DFT results

r²SCAN + harmonic transition-state theory on rescaled RPBE geometries and vibrations run on nickel (Fm-3m), P_i migration, FM order, P2 atmosphere at 1 bar, ideal dilute solution model, compound phases excluded (remark: not checked against measurements; this functional tends to overestimate metals' moments) finished: log₁₀ of the permeability Φ (atoms m⁻¹ s⁻¹) at 100 °C = -8.5, log₁₀ of the permeability Φ (atoms m⁻¹ s⁻¹) at 400 °C = 3.5, log₁₀ of the permeability Φ (atoms m⁻¹ s⁻¹) at 800 °C = 9.1
RPBE//rev-vdW-DF2 run on reaction Pt(MeCp)(CH2)(CH3)2* → Pt(MeCp)(CH3)2* + CH2* on Si-terminated PtSi(011) (axes b < a < c) finished: energy barrier for the surface reaction from the adsorbed initial state = 0.65 eV
PBEsol ΔSCF on r²SCAN+rVV10 geometries run on bare Ir(111), W atom (bonded to O and 4 Cl, and to 2 Ir of the surface) of intact adsorbed WOCl4, coverage 0.98 per nm² (remark: not checked against measurements; partly dissociated, with a bond stretched by over 18%; at best metastable, as a reacted form is lower; less sure for a transition metal in a compound) finished: ΔBE(W 4f7/2) vs. W bonded to O and 4 Cl in WOCl4(g) (adsorbate-free surface work function added) = -3.92 eV
HSE06 on r²SCAN geometries run on 4H-SiC:Tl (P63mc, [Tl] = 3.0×10²¹ cm⁻³, 6.25% of C sites), periodic neutral impurity centers of 3m symmetry, hexagonal site with a first shell of 4 Si, pristine r2SCAN lattice vectors, non-SOC calculation (remark: not checked against measurements; the structure may be peculiar to so small a cell; another form is close in energy, and other methods may prefer it; the conduction band edge is ill-defined) finished: conduction band edge shift ΔE_c on doping (lowest split level) = -3.211 eV, spectral weight of the lowest sublevel of the split CBM = 10 %, E(2nd-lowest split CBM level, doped) − E_CBM(undoped) = 0.012 eV, Bloch spectral weight of the next-to-lowest level of the split CB edge = 13 %, energy change from undoped to doped crystal for the third-lowest sublevel of the conduction band minimum = 0.277 eV, SW of the third-lowest conduction-band-edge sublevel = 33 %
rev-vdW-DF2 run on hydroxylated α-cristobalite SiO2(101) (single silanols, 4.9 OH/nm²), band of the bend of NH bonded to N and Ru (mixed with the twist of NH2 bonded to N and Ru; the higher in wavenumber of 2 such; one mode per cell) at the reacting site after the step O-Ru(EtCp)* + N2H4 → O-Ru(NHNH2)* + EtCpH (earlier: Ru(EtCp)(dmpd) binds at O-H and loses dmpd as Hdmpd; dmpd = 2,4-dimethylpentadienyl), in-plane cell area of 1.6 nm² (remark: not checked against measurements; the product may have lower forms) finished: absolute IR intensity A per cell (E-field perpendicular to the surface) = 6.6 km/mol
PBEsol on r²SCAN geometries run on nickel monosilicide (Pnma), vanadium interstitial (remark: not checked against measurements; it pushes an atom of Ni off its site) finished: heat of solution of V from bulk vanadium = 1.88 eV
r2SCAN run on hafnium diboride (P6/mmm), nitrogen interstitial (N_i), most favorable position, N 2-fold coordinated by B finished: q_Bader(N) = -2.30 e, V_Bader(N) = 9.6 Å^3
r2SCAN run on MgO (Fm-3m), C on O's site, net spin 2 μB at charge +2 and 3 μB at charge +1 (remark: one charge is never the lowest (negative U)) finished: mass-weighted lattice relaxation ΔQ between the +2 and +1 charge states = 5.34 amu^½ Å, largest single-atom relaxation between charge states +2 and +1 = 0.94 Å
HISS run on monoclinic zirconium dioxide (P21/c), oxygen-site selenium (Se_O), 4-fold Zr-coordinated O site, mean distance 2.21 Å, total magnetic moment 0 μB for q = +4 and 1 μB for q = +3, metastable configuration for q = +3 (remark: it has rearranged away from the named sites; one charge is never the lowest (negative U); such values missed their lab check) finished: E_rel (q = +4, from the q = +3 geometry) = 2.39 eV, S (q = +4, from the q = +3 geometry) = 51, accepting-mode phonon energy ħΩ for charge state +4, along the +4/+3 configuration coordinate = 44 meV, E_rel (q = +3, from the q = +4 geometry) = 2.00 eV, S (q = +3, from the q = +4 geometry) = 62, accepting-mode phonon energy ħΩ for charge state +3, along the +4/+3 configuration coordinate = 29 meV
HSE06 run on BN (F-43m), C on N's site next to a vacancy of N, charge -1, spin 1/2, about Cs symmetry, nucleus: B with 4 N at 1.54 to 1.57 Å, 5.16 Å from the atom with the most spin, mean of 2 alike (remark: in a test radical the isotropic part was over 25% off the all-electron value) finished: isotropic ¹¹B hyperfine coupling constant = 8.22 MHz, ¹¹B anisotropic hyperfine constant b (A∥ = a + 2b) = 1.07 MHz
r²SCAN+rVV10 run on cristobalite-like germanium diselenide (I-42d), germanium-site palladium (Pd_Ge) (remark: this charge state isn't settled) finished: r_min(Pd–Se), charge state q = +1 = 2.40 Å, magnitude of the Pd displacement from its lattice site for defect charge +1 = 0.25 Å, r_min(Pd–Se), charge state q = 0 = 2.40 Å, magnitude of the Pd displacement from its lattice site for defect charge 0 = 0.50 Å
one-shot HSE06 on r²SCAN+rVV10 orbitals and geometries run on unsupported (110) nanosheet comprising 8 cationic layers of m-Hf0.5Zr0.5O2 (P21/c), Hf and Zr ordered on alternate planes, 3 peroxide-forming O added to each side of the 38 Å² slab cell (remark: not checked against measurements; the k-mesh can miss a band edge) finished: EA (bulk band edge, higher-vacuum-level surface) = 3.65 eV, bulk-based EA of the surface with the lower E_vac = 3.15 eV